Computed values

[DFT (LDA)] LiPd in Pm3̄m, lattice fixed to that of MgPd: near-Fermi-level density of states (DOS, window half-width ≈ 0.2 eV) = 0.290 states/eV per atom, average Fermi velocity = 8.335 10⁵ m/s, G_VRH = 14.84 GPa, VRH Young's modulus = 37.58 GPa, second-order elastic constant C11 = 32.75 GPa, second-order elastic constant C12 = 23.76 GPa
[DFT (LDA)] PtS₄Zr in P1̄: average electron effective mass = 0.85 mₑ